SbB$_{3}$N$_{3}$F$_{3}$ in P1 by HSE06 => theoretical VBM–CBM gap 4.31 eV
SnBeMg$_{15}$Si$_{15}$As$_{24}$P$_{8}$ in P1 by r2SCANh => volume per atom 22.6 Å^3/atom
Ca$_{3}$N$_{4}$ in P$\bar{1}$, no spin by r2SCAN => theoretical VBM–CBM gap 0.00 eV
Be$_{3}$SeS$_{2}$ in Cmc2$_{1}$ by HSE06 => formation energy -1.09 eV per atom